## glassy As2Se3, one H2O molecule
PBE0-D3(BJ) on r2SCAN+rVV10 geometries results
remark: not checked against measurements; a learned potential made the glass
solution energy at the lowest site (from the free gas, negative if bound, median over 5 cells): -0.56 eV

## amorphous MgAl2O4, one N2 molecule
r2SCAN on r2SCAN+rVV10 geometries results
remark: not checked against measurements; a learned potential made the glass; in some cells the gas is partly an ion, which semilocal DFT favours
solution energy at the lowest site (from the free gas, negative if bound, median over 5 cells): 1.25 eV